Computed values

Ir (Fm-3m), large island, one atomic layer thick, on the (100) facet, unreconstructed, Wulff shape at 0 K from the step along [010] and the step along [011] by r2SCAN+rVV10 on rescaled PBEsol geometries (remark: this method missed its lab check; not converged with the slab's thickness or the k-mesh) => ratio of maximum to minimum island width 1.41, total length of steps along [010], normalized to the island perimeter 0.0 %, total length of steps along [011], normalized to the island perimeter 100 %